## amorphous InGaZnO4 quenched at 3 K/ps, O atom (bonded to 1 In, 1 Ga and 1 Zn; 3.39 Å from the defect) at interstitial H (charge +1; as a hydroxyl; nearest metals Zn at 2.3 Å, In at 2.7 Å, In at 2.7 Å, In at 2.8 Å and Zn at 3.0 Å)
r2SCAN results
remark: such values missed their lab check; a learned potential made the glass; the sign means little, as η is near 1
C_Q(¹⁷O): -2.72 MHz
ηQ: 0.98